DFT results

Sr4Ir2Cd3In (Cm) | MACE-MPA-0 (machine-learned potential) | VRH shear modulus G 15.81 GPa | E_VRH 41.22 GPa | highest Gamma-point phonon wavenumber of the calculated cell 141.6 cm⁻¹ | ΔH_mix relative to Sr2IrCd2 (C2/m) and Sr2IrIn2 (C2/m) -12.21 meV per atom | ν (Hill average) 0.304 | longitudinal sound speed in the polycrystalline material 2.881 km s⁻¹
W3P (C2), Te substituting for P, 1 in 8 | SOGGA | DOS within ~0.4 eV of E_F 0.611 states/eV per atom
rhombohedral Al2As5B2In (No. 160), (11-20) slab, 3.8 Å film | DFT-HSE06 | calculated bandgap energy 2.1 eV
InGa3PAs3 (R3m), (11-20) surface, 10.1 Å film | r²SCAN+D4 | E_vac − E_CBM 4.1 eV